Calculations on gaseous BMe2(OEt) (name: ethoxydimethylborane) with ωB97X-D3(BJ) yield a center–ligand internuclear distance R(B–C) of 1.585 Å, a distance between B and O of 1.366 Å, a ∠C–B–C of 122 °, a minimum C-B-O angle of 117 ° and a largest angle subtended at B by C and O of 121 °.